## rhombohedral Al₄P₃As (R3m)
PBE+D3 results
remark: doubtful: it includes the strain energy of another functional's geometry
heat of formation: -0.61 eV atom⁻¹

## rhombohedral PbCdSeTe (R3m)
DFT-r2SCAN results
electron band mass: 0.18 m₀

## 1T-SnSe2 (P-3m1), sheet, 1 layer
DFT (LDA) results
VBM depth below vacuum: 6.13 eV

## rhombohedral GeSb₂Se₂Te₂ (R3m), point defect Cd_Sb (next to 6 Se), 1 in 8
DFT-r2SCAN results
remark: doubtful: it includes the strain energy of another functional's geometry
ΔE_sub: -0.92 eV

## tetragonal Si₂GeC (P4̄m2)
optB88-vdW results
density of states N(E) averaged over approximately E_F ± 0.4 eV: 0.120 states/eV per atom

## tetragonal Ru₂Al₃ (I4/mmm), (001) surface plane, 7.1 Å film
DFT-PBEsol results
surface energy σ: 1.51 J/m²

## HfTiGe2Si2 (C2), (100) surface, 4.4 Å film
DFT-PBEsol results
E_vac − E_F: 4.28 eV

## hexagonal SiAs₂O₇ (P6₃/m)
DFT-r2SCAN results
density: 3.738 g/cm3
⟨d_NN⟩: 1.691 Å
unit-cell parameter a: 4.851 Å
c: 12.64 Å
mean As–neighbor distance (4 nearest neighbors): 1.686 Å

## cubic Li₃Au (Fm3̄m)
DFT-PBE results
remark: doubtful: it includes the strain energy of another functional's geometry
heat of formation: -0.41 eV atom⁻¹

## monoclinic Cd₃HgZnSe₅ (Cm)
PET-OMat-S (machine-learned potential) results
cell volume per atom: 28.7 A^3/atom

## Sn2GeSi (R3m), In substituting for Sn (next to 1 Si and 3 Sn), 1 in 14
DFT-PBEsol results
density of states N(E) averaged over approximately E_F ± 0.4 eV: 0.214 states/eV per atom

## tetragonal PbPd₂As₂ (P4/nmm), point defect Pb_Pd⁰ (5-fold site), 30-atom cell
DFT-PBE results
density of states N(E) averaged over approximately E_F ± 0.4 eV: 0.419 states/eV per atom

## rhombohedral Y₂Al₅InN₈ (R3̄m)
DFT-PBEsol results
density: 5.429 g/cm3
⟨d_NN⟩: 2.139 Å
unit-cell parameter a: 3.083 Å
c: 60.15 Å
mean In–neighbor distance (6 nearest neighbors): 2.293 Å
mean Al–neighbor distance (6 nearest neighbors): 2.106 Å

## rhombohedral LiAlS₂ (R3m), (112̄0) surface plane, 7.6 Å film
HSE06@PBE results
VBM depth below vacuum: 6.83 eV

## monoclinic Zr₂SSe₃ (Cm), 2D slab, 2 layers
r2SCAN+D3(BJ) results
cleavage energy E_cl: 0.35 J/m²

## monoclinic YIn₃O₆ (Pc)
r2SCAN+D3(BJ) results
cell volume per atom: 12.6 A^3/atom

## monoclinic WMoO₄ (Cm), 2D slab, 1 layer
r2SCAN+D3(BJ) results
calculated E_g (direct): 1.966 eV

## Au2Na (Fd-3m), neutral Au vacancy, 24-atom cell
DFT-PBEsol results
density of states N(E) averaged over approximately E_F ± 0.4 eV: 0.260 states/eV per atom

## orthorhombic In₂GaN₂As (Imm2), (010) surface plane, 3.7 Å film
DFT-PBEsol results
⟨d_NN⟩: 2.069 Å
slab thickness between the outermost nuclei: 6.439 Å
shortest interatomic contact: 1.933 Å

## monoclinic CoIrNi₆Ge₄Si₄ (Pm)
DFT-PBE results
heat of formation: -0.41 eV atom⁻¹

## monoclinic Ga₂Al₃P₅ (Cm), point defect Zn_Ga, 1 in 6
DFT-PBEsol results
unit-cell parameter a: 6.658 Å
length of lattice vector b: 19.31 Å
c: 3.850 Å
average nearest-neighbor distance at the 4-coordinate dopant site: 2.347 Å
relative change in volume per atom: -0.254 %

## monoclinic Mn₂Fe₂Co (Cm)
MACE-MPA-0 (machine-learned potential) results
heat of formation: 0.05 eV atom⁻¹

## tetragonal Sr₂TiNbO₆ (P4/mmm), point defect V_O⁰ (next to 1 Nb and 1 Ti), 30-atom cell
r2SCAN+D3(BJ)-ATM results
density of states N(E) averaged over approximately E_F ± 0.4 eV: 0.270 states/eV per atom

## trigonal Cd₃Zn₃S₄Se₂ (P3m1), point defect Cl_S (site 1 of 4), 1 in 12
DFT-PBE results
unit-cell parameter a: 4.097 Å
c: 20.36 Å
average nearest-neighbor distance at the 4-coordinate dopant site: 2.737 Å
relative change in volume per atom: 1.897 %